| Formula | Symmetry | Functional | Remark | Result |
|---|---|---|---|---|
| MgTi2MnIr2Al2 | P-4m2 | r2SCAN | metallic, and in good metals electrons carry most of the heat | bulk over shear modulus 2.21; longitudinal sound speed 5.50 km/s; transverse sound speed 2.92 km/s; mean sound speed 3.27 km/s; Debye temperature 396 K; minimum lattice thermal conductivity 1.0 W/(m K) |
| LaTmO3 | Pnma | HSE06 | 4f levels left out | theoretical band gap 6.45 eV |
| CsPbMgCl6 | P312 | r2SCAN+rVV10 shifted to the HSE06 gap | - | theoretical onset above band gap 0.16 eV; onset of direct absorption at 10 per μm 2.21 eV; direct absorption at 589 nm 2.4 per μm; efficiency of an ideal solar cell 0.5 μm thick by direct absorption 6.6 % |
| LaNiRh2B | P4/mmm | r2SCAN | - | mean Bader charge (La) 1.46 e; mean Bader charge (Ni) -0.12 e; mean Bader charge (Rh) -0.54 e; mean Bader charge (B) -0.27 e |